We ran r2SCAN+rVV10 on NbK2Br6 [No. 139] and found that its electron density of states mass is 3.0 m_e, its effective density of conduction states at 300 K is 1.3e+20 per cm³, its distance to the next conduction band of its spin is 0.00 eV, its distance to the conduction bottom of the other spin is 0.46 eV, its hole mass is 2.0 m_e and its hole density of states mass is 3.1 m_e.